Computed values

Within DFT (r2SCAN), SrGaSbO5 in C2/c is found to have a static relative permittivity of 11.

K2NiF4-type Ba2ZrO4 was studied in DFT (r2SCAN), where its slope of the VB edge energy vs. temperature at T = 300 K in a fixed cell equals 0.35 meV/K, its VBM ZPR (fixed lattice) equals 286 meV and its VBM renormalization at 300 K without thermal expansion equals 337 meV.